Calculated properties

Formula, Space group, System, Theory, "Energy barrier for dissociating gaseous NH3 on the surface from a machine learning force field (MLFF), with structures optimised by the same model [eV]", "Dissociation barrier of adsorbed NH3 (MLIP, on MLIP-relaxed structures) [eV]"
ThZrAs, I4/mmm, (001)-oriented surface, "PET-MAD (on structures that it relaxed, not DFT)", 0.00, 0.75